DFT results

Formula  Case  Functional  Remark  Result
gas-phase reaction MoF5(SMe) → MoF5 + SMe  -  a collision-limit estimate on CCSD(T)//PBE0-D3(BJ)  not checked against measurements  upper-bound log10 k(p→∞) at 200 °C, with k in s⁻¹ 4.6; upper-bound log10 k(p→∞) at 300 °C, with k in s⁻¹ 7.2; upper-bound log10 k(p→∞) at 400 °C, with k in s⁻¹ 8.9
the gas-phase reaction AuCl(NCMe) → AuCl + MeCN  NCMe: acetonitrile  a collision-limit estimate on PBE0-D3(BJ)  not checked against measurements  upper-bound log10 k(p→∞) at 200 °C, with k in s⁻¹ -2.4; upper-bound log10 k(p→∞) at 300 °C, with k in s⁻¹ 1.1; upper-bound log10 k(p→∞) at 400 °C, with k in s⁻¹ 3.6
gas-phase reaction WCl2(NMe2)4 → WCl(NMe2)4 + Cl  -  a collision-limit estimate on ωB97M(2)//PBE0-D3(BJ)  not checked against measurements; the functionals disagree widely  upper-bound log10 k(p→∞) at 200 °C, with k in s⁻¹ -17.2; upper-bound log10 k(p→∞) at 300 °C, with k in s⁻¹ -11.2; upper-bound log10 k(p→∞) at 400 °C, with k in s⁻¹ -7.0
the gas-phase reaction ZnMe(NMe2) → ZnMe + NMe2  -  a collision-limit estimate on ωB97M-V//PBE0-D3(BJ)  not checked against measurements  upper-bound log10 k(p→∞) at 200 °C, with k in s⁻¹ -13.4; upper-bound log10 k(p→∞) at 300 °C, with k in s⁻¹ -7.8; upper-bound log10 k(p→∞) at 400 °C, with k in s⁻¹ -3.9
gas-phase reaction ZrMe2 → ZrMe + Me  -  a collision-limit estimate on ωB97M(2)//PBE0-D3(BJ)  not checked against measurements; a ground state's spin is unsure  upper-bound log10 k(p→∞) at 200 °C, with k in s⁻¹ -14.9; upper-bound log10 k(p→∞) at 300 °C, with k in s⁻¹ -9.4; upper-bound log10 k(p→∞) at 400 °C, with k in s⁻¹ -5.5
the gas-phase reaction Ti(NEt2)4 → Ti(NEt2)3 + NEt2  -  a collision-limit estimate on ωB97M(2)//PBE0-D3(BJ)  not checked against measurements  upper-bound log10 k(p→∞) at 200 °C, with k in s⁻¹ -16.0; upper-bound log10 k(p→∞) at 300 °C, with k in s⁻¹ -9.6; upper-bound log10 k(p→∞) at 400 °C, with k in s⁻¹ -5.1
the gas-phase reaction CoCp(cod) → CoCp + cod  cod: 1,5-cyclooctadiene  a collision-limit estimate on CCSD(T)//PBE0-D3(BJ)  not checked against measurements; the program warned about an electronic state  upper-bound log10 k(p→∞) at 200 °C, with k in s⁻¹ -17.1; upper-bound log10 k(p→∞) at 300 °C, with k in s⁻¹ -10.6; upper-bound log10 k(p→∞) at 400 °C, with k in s⁻¹ -6.0
gas-phase reaction BiFCl2 → BiCl2 + F  -  a collision-limit estimate on r2SCAN-D4//PBE0-D3(BJ)  not checked against measurements  upper-bound log10 k(p→∞) at 200 °C, with k in s⁻¹ -28.2; upper-bound log10 k(p→∞) at 300 °C, with k in s⁻¹ -20.4; upper-bound log10 k(p→∞) at 400 °C, with k in s⁻¹ -14.9
gas-phase reaction Li(OiPr) → Li + OiPr  -  a collision-limit estimate on r2SCAN-D4//PBE0-D3(BJ)  not checked against measurements  upper-bound log10 k(p→∞) at 200 °C, with k in s⁻¹ -22.9; upper-bound log10 k(p→∞) at 300 °C, with k in s⁻¹ -16.1; upper-bound log10 k(p→∞) at 400 °C, with k in s⁻¹ -11.3
the gas-phase reaction W(PF3)6 → W(PF3)5 + PF3  -  a collision-limit estimate on r2SCAN-D4//PBE0-D3(BJ)  not checked against measurements  upper-bound log10 k(p→∞) at 200 °C, with k in s⁻¹ -2.3; upper-bound log10 k(p→∞) at 300 °C, with k in s⁻¹ 1.8; upper-bound log10 k(p→∞) at 400 °C, with k in s⁻¹ 4.6
gas-phase reaction Sn(CF3)4 → Sn(CF3)3 + CF3  -  a collision-limit estimate on r2SCAN-D4//PBE0-D3(BJ)  not checked against measurements  upper-bound log10 k(p→∞) at 200 °C, with k in s⁻¹ -5.0; upper-bound log10 k(p→∞) at 300 °C, with k in s⁻¹ -0.6; upper-bound log10 k(p→∞) at 400 °C, with k in s⁻¹ 2.5
the gas-phase reaction Sn(hfac)2 → Sn(hfac) + hfac  hfac: hexafluoroacetylacetonato  a collision-limit estimate on ωB97M(2)//PBE0-D3(BJ)  not checked against measurements  upper-bound log10 k(p→∞) at 200 °C, with k in s⁻¹ -21.2; upper-bound log10 k(p→∞) at 300 °C, with k in s⁻¹ -13.8; upper-bound log10 k(p→∞) at 400 °C, with k in s⁻¹ -8.6
gas-phase reaction Sr(NMe2)2 → Sr(NMe2) + NMe2  -  a collision-limit estimate on ωB97M-V//PBE0-D3(BJ)  not checked against measurements  upper-bound log10 k(p→∞) at 200 °C, with k in s⁻¹ -8.8; upper-bound log10 k(p→∞) at 300 °C, with k in s⁻¹ -3.9; upper-bound log10 k(p→∞) at 400 °C, with k in s⁻¹ -0.5
the gas-phase reaction InMe2Et → InMeEt + Me  -  a collision-limit estimate on r2SCAN-D4//PBE0-D3(BJ)  not checked against measurements  upper-bound log10 k(p→∞) at 200 °C, with k in s⁻¹ -8.4; upper-bound log10 k(p→∞) at 300 °C, with k in s⁻¹ -3.8; upper-bound log10 k(p→∞) at 400 °C, with k in s⁻¹ -0.6
the gas-phase reaction NbI → Nb + I  -  a collision-limit estimate on CCSD(T)//PBE0-D3(BJ)  not checked against measurements; spin-orbit coupling is treated only roughly  upper-bound log10 k(p→∞) at 200 °C, with k in s⁻¹ -19.1; upper-bound log10 k(p→∞) at 300 °C, with k in s⁻¹ -13.3; upper-bound log10 k(p→∞) at 400 °C, with k in s⁻¹ -9.2
gas-phase reaction YPh3 → YPh2 + Ph  -  a collision-limit estimate on ωB97M-V//PBE0-D3(BJ)  not checked against measurements  upper-bound log10 k(p→∞) at 200 °C, with k in s⁻¹ -18.7; upper-bound log10 k(p→∞) at 300 °C, with k in s⁻¹ -12.1; upper-bound log10 k(p→∞) at 400 °C, with k in s⁻¹ -7.4
the gas-phase reaction InCl2(dmp) → InCl2 + dmp  dmp: 3-dimethylaminopropyl  a collision-limit estimate on ωB97M-V//PBE0-D3(BJ)  not checked against measurements  upper-bound log10 k(p→∞) at 200 °C, with k in s⁻¹ -17.6; upper-bound log10 k(p→∞) at 300 °C, with k in s⁻¹ -10.8; upper-bound log10 k(p→∞) at 400 °C, with k in s⁻¹ -6.1
the gas-phase reaction [BH2(SMe)]2 → 2 BH2(SMe)  -  a collision-limit estimate on CCSD(T)//PBE0-D3(BJ)  not checked against measurements  upper-bound log10 k(p→∞) at 200 °C, with k in s⁻¹ 10.7; upper-bound log10 k(p→∞) at 300 °C, with k in s⁻¹ 12.2
gas-phase reaction ZrI → Zr + I  -  a collision-limit estimate on ωB97M(2)//PBE0-D3(BJ)  not checked against measurements; spin-orbit coupling is treated only roughly; a ground state's spin is unsure  upper-bound log10 k(p→∞) at 200 °C, with k in s⁻¹ -20.3; upper-bound log10 k(p→∞) at 300 °C, with k in s⁻¹ -14.3; upper-bound log10 k(p→∞) at 400 °C, with k in s⁻¹ -10.0
the gas-phase reaction ZnH(CF3) → Zn(CF3) + H  -  a collision-limit estimate on ωB97M-V//PBE0-D3(BJ)  not checked against measurements  upper-bound log10 k(p→∞) at 200 °C, with k in s⁻¹ -20.0; upper-bound log10 k(p→∞) at 300 °C, with k in s⁻¹ -13.6; upper-bound log10 k(p→∞) at 400 °C, with k in s⁻¹ -9.1
gas-phase reaction BCl2(SH) → BCl2 + SH  -  a collision-limit estimate on PBE0-D3(BJ)  not checked against measurements  upper-bound log10 k(p→∞) at 200 °C, with k in s⁻¹ -29.7; upper-bound log10 k(p→∞) at 300 °C, with k in s⁻¹ -21.4; upper-bound log10 k(p→∞) at 400 °C, with k in s⁻¹ -15.6
gas-phase reaction Mo(NMe2)4 → Mo(NMe2)3 + NMe2  -  a collision-limit estimate on ωB97M-V//PBE0-D3(BJ)  not checked against measurements  upper-bound log10 k(p→∞) at 200 °C, with k in s⁻¹ -11.0; upper-bound log10 k(p→∞) at 300 °C, with k in s⁻¹ -5.5; upper-bound log10 k(p→∞) at 400 °C, with k in s⁻¹ -1.6
gas-phase reaction SiMe(OH)3 → Si(OH)3 + Me  -  a collision-limit estimate on PBE0-D3(BJ)  not checked against measurements  upper-bound log10 k(p→∞) at 200 °C, with k in s⁻¹ -25.0; upper-bound log10 k(p→∞) at 300 °C, with k in s⁻¹ -17.5; upper-bound log10 k(p→∞) at 400 °C, with k in s⁻¹ -12.2
the gas-phase reaction Zr(NMe2)4(NHMe2) → Zr(NMe2)4 + HNMe2  -  a collision-limit estimate on PBE0-D3(BJ)  not checked against measurements; at the collision or kT/h limit  upper-bound log10 k(p→∞) at 200 °C, with k in s⁻¹ 13.0